r2SCAN run on Na3Ti3Mo4Si4N16 in P3m1 finished: density = 4.88 g/cc, crystal binding energy relative to isolated atoms = 5.59 eV atom⁻¹, N(E_F) = 0.07 per eV per atom